Computed values

TiZrHf2O8 (space group C2/m, #12) ((001)-plane biaxial strain: +1.5%, cell clamped out of plane) was studied in hybrid DFT (HSE06), where its mean distance to the nearest neighbour equals 2.029 Å, its shortest distance from Ti to its first shell of neighbours equals 1.987 Å and its longest distance from Ti to its first shell of neighbours equals 2.029 Å.
Within DFT (PBEsol), MnFe3In4 (space group P4/mmm) (remark: doubtful) is found to have a mean distance to the nearest neighbour of 2.760 Å, a lattice constant a of 2.948 Å and a lattice constant c of 14.58 Å.
Within DFT (PBEsol), CuAu3Cr2 (space group P4/mmm, #123) (keeping the Cr2Co3Cu lattice) is found to have a mean distance to the nearest neighbour of 2.446 Å and a mean distance from the Au site to its 12 nearest neighbours of 2.460 Å.
Within DFT (r2SCAN), SnMnGe (space group I4mm, #107) is found to have a mean distance to the nearest neighbour of 2.676 Å, a lattice constant a of 3.366 Å, a lattice constant c of 10.17 Å and a mean distance from the Sn site to its 10 nearest neighbours of 3.129 Å.